DFT results

compound, system, functional, remark, result
EtCp overlayer on the (100) face of rhodium, 1.82 nm² cell, RPBE//rev-vdW-DF2, "not checked against measurements; a forced packing, past saturation", "ΔEf per adsorbate at 3.9 nm^-2 vs. CH₄(g) and H₂(g), mean 8.33 eV"
Al(CH₃) adlayer on the Al-terminated NiAl(100) surface, 1.0 nm² cell, rev-vdW-DF2, not checked against measurements, "average formation energy per adsorbate at a coverage of 9.0 nm⁻², relative to bulk Al and gas-phase CH₄ and H₂ -0.02 eV; average formation energy per adsorbate at a coverage of 10.0 nm⁻², relative to bulk Al and gas-phase CH₄ and H₂ 0.21 eV"